Calculated properties

We ran HSE06-D3(BJ)//r2SCAN+rVV10 on the reaction O-H* + Hf(MeCp)2Me(OMe) → O-Hf(MeCp)2Me* + MeOH (Hf(MeCp)2Me(OMe) = methoxo(methyl)bis(methylcyclopentadienyl)hafnium) at a full inhibitor layer of (dimethylamino)trimethylsilane (bound by SiMe3(NMe2) + H* → SiC3H9* + C2H7N; 2.5 per nm²), less one molecule per cell, on a-HfO2 with a surface OH coverage of 6.7 per nm² (1.19 nm² cell) (remark: not checked against measurements; one patch of a glass that a learned potential made) and found that its transition-state energy (relative to the separated reactants) is 0.22 eV, its activation barrier (from the adsorbed state) is 1.60 eV, its shift of the transition-state energy by the inhibitor (inhibited less uninhibited surface, each at its best site) is 1.06 eV, its reaction energy (from the separated reactants to the adsorbed products) is -0.94 eV and its reaction energy (from the separated reactants to the separated products) is -0.13 eV. We ran r2SCAN+rVV10 on the reaction HfCp(NMe2)3 → C11H22HfN3* + H* (by C-H scission; HfCp(NMe2)3 = (cyclopentadienyl)tris(dimethylamido)hafnium) at a full inhibitor layer of iodoethane (bound by EtI → C2H4* + I* + ½ H2; 2.5 per nm²), less one molecule per cell, on bare Ru(0001) (1.57 nm² cell) (remark: not checked against measurements) and found that its transition-state energy (relative to the separated reactants) is -1.19 eV, its activation barrier (from the adsorbed state) is 0.96 eV, its shift of the transition-state energy by the inhibitor (inhibited less uninhibited surface, each at its best site) is 1.86 eV and its reaction energy (from the separated reactants to the adsorbed products) is -1.85 eV. We ran r2SCAN+rVV10 on the reaction [C4H12NSi]* + Ta(NMe2)5 → NMe2* + [C4H12NSi]Ta(NMe2)4* (Ta(NMe2)5 = pentakis(dimethylamido)tantalum) at a full inhibitor layer of bis(dimethylamino)dimethylsilane (bound by SiMe2(NMe2)2 → SiC4H12N* + C2H6N*; 1.3 per nm²) on clean W(110) (1.48 nm² cell) (remark: not checked against measurements; from a constrained structure, not a true saddle) and found that its transition-state energy (relative to the separated reactants) is 3.62 eV and its activation barrier (from the adsorbed state) is 4.36 eV. When the reaction O-[C3H9Si]* + Ru(acac)3 → O-Ru(acac)2* + [C3H9Si]acac (Ru(acac)3 = tris(acetylacetonato)ruthenium) at a full inhibitor layer of (dimethylamino)trimethylsilane (bound by SiMe3(NMe2) + H* → SiC3H9* + C2H7N; 2.8 per nm²) on amorphous SiO2 with 4.1 OH per nm² (1.45 nm² cell) is calculated with optB88-vdW//r2SCAN+rVV10 (remark: not checked against measurements; from a constrained structure, not a true saddle; one patch of a glass that a learned potential made; the slab has a lower form), the transition-state energy (relative to the separated reactants) is 2.88 eV. When the reaction O-H* + PCl3 → O-PCl2* + HCl on a-Al2O3 with a surface OH coverage of 7.2 per nm² (1.11 nm² cell) is calculated with r2SCAN+rVV10 (remark: this method missed its lab check on barriers; a lower path may exist; one patch of a glass that a learned potential made; other bonds change too; the slab has a lower form), the transition-state energy (relative to the separated reactants) is 0.03 eV. We ran ωB97M-V//r2SCAN+rVV10 with a CCSD(T) cluster correction on the reaction Ge2H6 → Ge2H5* + H* (with the H going to the surface's N, opening one of the surface's Si-N bonds) on amorphous Si3N4 surface with 4.3 NH2 nm⁻² and 4.3 NH nm⁻² (1.16 nm² cell) (remark: r2SCAN+rVV10 missed its lab check on barriers; its edge-sharing tetrahedra may be unusually reactive; one patch of a glass that a learned potential made; the slab has a lower form) and found that its transition-state energy (relative to the separated reactants) is 0.55 eV. When the reaction Mo(cht)(CO)3 → Mo(cht)(CO)3* (between the inhibitors; Mo(cht)(CO)3 = tricarbonyl(cycloheptatriene)molybdenum) at a full inhibitor layer of ethanol (bound by EtOH → C2H5O* + ½ H2; 5.9 per nm²), less one molecule per cell, on clean Mo(110) (1.54 nm² cell) is calculated with r2SCAN+rVV10 (remark: not checked against measurements; the inhibitors move aside, over an unknown barrier; the reference layer relaxed to a lower form; the top may be a constrained point on the way into the layer), the transition-state energy (relative to the separated reactants) is 0.54 eV and the activation barrier (from the adsorbed state) is 1.15 eV. When the reaction MoO2Cl2 → MoO2Cl2* (between the inhibitors) at a full inhibitor layer of benzotriazole (bound by benzotriazole → C6H4N3* + ½ H2; 5.0 per nm²), less one molecule per cell, on bare TiN(100) (1.78 nm² cell) is calculated with rev-vdW-DF2//r2SCAN+rVV10 (remark: not checked against measurements; the top may be a constrained point on the way into the layer), the transition-state energy (relative to the separated reactants) is 0.85 eV. When the reaction O-[C4H12NSi]* + Ru(EtCp)2 → O-Ru(EtCp)* + [C4H12NSi]EtCp (Ru(EtCp)2 = bis(ethylcyclopentadienyl)ruthenium) at a full inhibitor layer of bis(dimethylamino)dimethylsilane (bound by SiMe2(NMe2)2 + H* → SiC4H12N* + C2H7N; 3.1 per nm²) on a-Ta2O5 with a surface OH coverage of 4.7 per nm² (1.27 nm² cell) is calculated with optB88-vdW//r2SCAN+rVV10 (remark: not checked against measurements; from a constrained structure, not a true saddle; one patch of a glass that a learned potential made; the slab has a lower form), the transition-state energy (relative to the separated reactants) is 5.03 eV and the activation barrier (from the adsorbed state) is 5.84 eV. We ran optB88-vdW//r2SCAN+rVV10 on the reaction [C2H3O2]* + Hf(NMe2)4 → NMe2* + [C2H3O2]Hf(NMe2)3* (Hf(NMe2)4 = tetrakis(dimethylamido)hafnium) at a full inhibitor layer of acetic acid (bound by AcOH → C2H3O2* + ½ H2; 6.7 per nm²), less one molecule per cell, on clean Cu(111) (1.48 nm² cell) (remark: not checked against measurements; the top may be a constrained point on the way into the layer) and found that its transition-state energy (relative to the separated reactants) is -0.56 eV.